Computed values

crystal	space group	system	theory	remark	defect formation enthalpy ΔH_f [eV]
Sr2Ca2Sb2O	#44	neutral O-site vacancy, 35 atoms per supercell, pure elements as reference	MACE-MPA-0 (machine-learned potential)	-	6.31
O3-sodium cobalt oxide	#166	neutral interstitial O, 28 atoms per supercell, pure elements as reference	DFT-r2SCAN	-	2.21
Al2PAs	#8	neutral As-site vacancy, 36-atom supercell under -3.6% (11-20) biaxial strain ({110} of the parent cubic lattice), pure-element chemical potentials	MACE-MPA-0 (machine-learned potential)	-	2.49
tellurium dioxide	#96	neutral Te-site vacancy, supercell size: 24 atoms, chemical potential limit: Te-rich	WC	doubtful: it includes the strain energy of another functional's geometry	5.58